{"compound": "Pt3Cd", "space_group": "Cmmm", "method": "DFT-r2SCAN", "volume per atom [Å^3/atom]": 16.0}
{"compound": "ICl3", "space_group": "P-1", "method": "r²SCAN+rVV10", "hole effective mass in the heaviest direction [m₀]": 4.54, "energy separation to the next band at the valence band maximum [eV]": 0.60, "closest approach in energy of the next band to the lowest conduction band in the vicinity of the CBM [eV]": 0.31, "minimum energy spacing between the highest and second-highest valence bands near the band edge [eV]": 0.40, "splitting between the spin-up and spin-down conduction band minima [eV]": 0.00, "energy separation between the VBM and the opposite-spin valence band edge [eV]": 0.00}